According to MACE-MPA-0 (machine-learned potential), BaPtGaSnGe (space group Aem2) (1 + 1 superlattice) has a formation energy per atom of -0.67 eV/atom. According to AM05, ZrTaV2Ge2 (space group P4mm) (remark: doubtful: it includes the strain energy of another functional's geometry) has a formation energy per atom of -0.58 eV/atom. According to DFT-PBEsol, delafossite AgInO2 (space group R-3m) has a formation energy per atom of -1.11 eV/atom. At the MACE-MPA-0 (machine-learned potential) level, Hf₂Pd₂Ni₂ZnGa (space group P4̄m2, #115) (SL with (m, n) = (2, 2)) shows a formation energy per atom of -0.57 eV/atom.